DFT results

r2SCAN gives tantalum on the germanium site in Cu2 Ge1 O4 (Fddd, No. 70) (1 in 4) (remark: not the ground state) a substitution energy E_sub of -3.76 eV.